Calculated properties

According to HSE, an oxygen vacancy defect (v_O) in tetragonal LaBiCu2O2Se2 (P4mm) (remark: further charges may be stable) has an ε(2+/0) − Ev of 0.55 eV and an Ec − ε(2+/0) of 0.46 eV.

According to HSE, a potassium vacancy defect (v_K) in rhombohedral K2Sn(NH2)6 (R-3) (remark: further charges may be stable) has an ε(0/1-) − Ev of 0.95 eV and an Ec − ε(0/1-) of 2.89 eV.

According to r²SCAN, a hexagonal NbCrGe(11-21) slab (P-62m) (outermost layer 2 Ge, subsurface 2 Nb) has a work function Φ of 4.54 eV.

According to r²SCAN+rVV10, a monoclinic AgInTeS(010) slab (Cc) (outermost layer InTeS, subsurface Ag) has a surface formation energy of 0.47 J m-2.

According to r²SCAN, the fluorine-aluminum pair (F_C–Al_Si) in 4H-SiC has a ΔE relative to the closest pair (lowest found, q = +2, d = 3.61 Å) of 1.03 eV.

According to r²SCAN, the (100) surface of Mg5Zn (P4/mmm) (ending in 3 Mg over Mg2Zn) has a work function Φ of 3.62 eV.

According to r²SCAN, a statistically disordered mixed crystal of (GaxAl1−x)2O3 (x = 0.25) (R-3c) has a mean nearest-neighbor Ga–O bond distance of 1.98 Å and a mean nearest-neighbor Al–O bond distance of 1.92 Å.

According to r²SCAN, a tetragonal MgRu2O6(100) slab (P42/mnm) (outermost layer 2 O, subsurface O) has a vertical relaxation of surface oxygen (negative towards the centre of the slab) of 0.15 Å.